First-principles data

interstitial H in amorphous InGaZnO4 (cooled at 270 K/ps), mean over O sites bonded to 2 In + 2 Ga
functional: r2SCAN meta-GGA
remark: a learned potential made the glass; not checked against measurements
energy offset from the mean O site, q = +1: 0.40 eV

hydroxylated α-cristobalite SiO₂(101) with 4.9 single silanols per nm², reaction O-SiH3* + H2O → O-SiH2(OH)* + H2 (co-reactant's ligand exchange; following O-H* + SiH3(NiPr2) → O-SiH3* + HNiPr2; the grafted Si is bonded to one O of the surface), 1.63 nm² supercell
functional: r2SCAN+rVV10
d(Si–O) at the TS (bond formed): 1.77 Å
d(H–O) at the TS (bond formed): 1.34 Å
transition-state interatomic distance of the H–H bond made in the reaction: 1.04 Å
TS bond length of the shorter of the two O–H bonds that are cleaved: 1.08 Å
transition-state interatomic distance of the O–H bond broken in the reaction, larger of two values: 1.18 Å
TS bond length of the Si–H bond that is cleaved: 1.76 Å